- 4H-SiC, defect pair of oxygen at an interstitial site and a native carbon interstitial (O$_{i}$–C$_{i}$), 4H polytype, charge state +2, point group Cs: HSE06 at r2SCAN's lattice (remark: further local modes may be missing) mean C–C distance (defect C to 2 neighbours) 1.406 Å, length of the defect's O-C bond 1.444 Å